PH₃ adsorbed on Ru/Si-terminated CsCl-type RuSi(110)
functional: rev-vdW-DF2
remark: some starts fell apart, so it may be short-lived
zero-point energy change on adsorption (ΔZPE): 0.1 eV
q_ads (Bader): 0.17 e
work function change upon adsorption at one adsorbate per 0.97 nm²: -0.67 eV
harmonic ν_max of the adsorbate: 2339 1/cm